- orthorhombic ScMoN3 (Ama2): r2SCAN electron band mass 1.00 m0
- monoclinic AgAlSTe (Cc): HSE06 electron band mass 0.18 m0
- orthorhombic Rb2NbSeBr3F2 (Fmm2): mBEEF electron band mass 2.28 m0
- tetragonal KGaGeS4 (I-4): vdW-DF2 electron band mass 0.46 m0
- tetragonal KCuAl2Se4 (I-4): r2SCAN electron band mass 0.19 m0
- AuBiOSe (P4/nmm): r2SCAN+D3(BJ) electron band mass 0.22 m0
- triclinic Li2MgSnSe3S (P1): N12 electron band mass 0.34 m0
- Pb3S2Se (P-3m1): TASK (remark: doubtful) electron band mass 0.20 m0
- monoclinic CsKAg2ZrS4 (P2): r2SCAN electron band mass 0.42 m0
- AuRhO2 (R-3m): mBJ electron band mass 0.61 m0
- SnMoS4 (R3m): HSE06+D3(BJ) electron band mass 0.45 m0
- Sr2MgP2 (Cmc21): r2SCAN electron band mass 0.39 m0
- trigonal Hf2SnSSe5 (P3m1): LDA (remark: doubtful: the gap is so narrow that the bands may be inverted) electron band mass 0.40 m0
- tetragonal CaSeO4 (I-4): LDA electron band mass 0.83 m0
- rhombohedral ZnCd4S2Se3 (R3m): r2SCAN electron band mass 0.12 m0
- YSbO2S (P3m1): TASK electron band mass 0.59 m0
- monoclinic PtS6F2 (C2/m): rVV10 electron band mass 1.11 m0
- monoclinic LuNbS3O (C2): PBEsol electron band mass 0.89 m0
- K2Bi2O5 (P1): r2SCAN electron band mass 1.75 m0
- KPbIrH6 (F-43m): r2SCAN+rVV10 electron band mass 0.52 m0
- monoclinic In2AlGaS2Se2 (Pm): r2SCAN+D3(BJ) electron band mass 0.20 m0
- trigonal GeGaAsSe (P3m1): rev-vdW-DF2 (remark: doubtful: the gap is so narrow that the bands may be inverted) electron band mass 0.21 m0
- MgZn4S5 (I-4m2): r2SCAN electron band mass 0.21 m0
- trigonal ordered VI0.25Br1.75 (P3m1): LDA (remark: not the ground state) electron band mass 0.97 m0